Compound; Symmetry; Case; experimental value; Functional; Remark; Result
B3 aluminium antimonide; -; -; Poisson's ratio = 0.33 (zincblende), Knoop hardness = 400 kgf/mm², or 3.92 GPa, longitudinal speed of sound = 4.91 km/s, transverse speed of sound = 2.84 km/s, Debye temperature = 292 K (zincblende, 300 K); DFT (r2SCAN); -; "Poisson's ratio from the Hill-averaged bulk and shear moduli 0.257; empirically estimated Vickers hardness 4.882 GPa; longitudinal acoustic velocity (polycrystalline average) 4.866 km/s; polycrystalline transverse sound velocity 2.782 km/s; Debye temperature derived from elastic moduli 297.6 K"
Zn2PbAs; Pm; -; -; DFT (PBE); -; mean As-site bond distance (CN = 7) 2.774 Å
orthorhombic ordered Ta0.5Nb0.5Si; Immm; -; -; DFT (r2SCAN); -; E_f -0.28 eV atom⁻¹
CdAl2SnO6; P-3m1; -; -; DFT (LDA); -; "second-order elastic constant C44 74.56 GPa; Poisson's ratio from the Hill-averaged bulk and shear moduli 0.338"
trigonal Ga3NPAs; P3m1; -; -; SevenNet-l3i5 (machine-learned potential); without LO-TO splitting; maximum zone-center phonon frequency (no LO-TO splitting) 493 1/cm
violarite (Ni2FeS4); Fd-3m; -1.5% biaxial strain in the (110) plane; unstrained Ni2FeS4 (violarite, spinel type, Fd-3m): density = 4.725 g/cm³ (298 K, X-ray diffraction); DFT (PBEsol); -; "density 5.142 g/cm³; mean nearest-neighbour distance 2.124 Å; minimum first-shell distance around S 2.074 Å; longest S–X distance (X = first-shell neighbor) 2.259 Å; strain perpendicular to the (110) plane 1.629 %"
tetragonal SnFe2BaO6; P4/mmm; -; -; DFT (PBEsol); -; E_f -1.61 eV atom⁻¹
Li9Ge4; P63/mmc; -; -; PET-MAD-S 1.6 (machine-learned potential); -; second-order elastic constant C44 21.44 GPa
rhombohedral CuNiCo3; R3m; -1.6% uniaxial strain along [0001]; -; DFT (PBE); -; "N(E) within ~0.2 eV of EF 0.899 states/eV per atom; spin polarization around the Fermi energy -65.12 %; max. atomic spin moment ms 1.611 μB"
tetragonal Ga2TlSb3; I-4m2; -; -; PET-OMat-S (machine-learned potential); -; minimum optical phonon frequency ω_min at the Γ point (imaginary modes negative) 29.87 1/cm
Ru5Pt3; P-6m2; +0.8% biaxial strain in the (0001) plane; -; DFT (PBEsol); -; "N(E) within ~0.2 eV of EF 1.118 states/eV per atom; strain energy 3.166 meV atom⁻¹; mean biaxial stress (tension positive) 4.529 GPa"
rhombohedral Pt3CaSrO8; R3m; -; -; PBE0@PBE; -; calculated electronic band gap 3.24 eV